First-principles data

## Ge, substitutional Ag, at the measured lattice, charge -2, spin 1/2, about Cs symmetry, nucleus: Ge with 4 Ge at 2.45 to 2.46 Å, 4.01 Å from the atom with the most spin, mean of 2 alike
DD-PBE0 on HSE06 geometries results
remark: probably depends on the cell's size; sensitive to the k-mesh; the isotropic part lacks core polarization
isotropic ⁷³Ge hyperfine coupling a: -8.94 MHz
axial ⁷³Ge hyperfine coupling b (A∥ = a + 2b): -1.88 MHz

## α-quartz GeO2 in P3_121, No. 152, substitutional Y on the Ge site, charge 0, spin 1/2, about C1 symmetry, nucleus: Ge with 4 O at 1.73 to 1.81 Å, 1.81 Å from the atom with the most spin
r²SCAN on HSE06 geometries results
remark: a lower, rearranged state exists; the isotropic part lacks core polarization
isotropic ⁷³Ge hyperfine coupling a: 20.0 MHz
axial ⁷³Ge hyperfine coupling b (A∥ = a + 2b): 0.44 MHz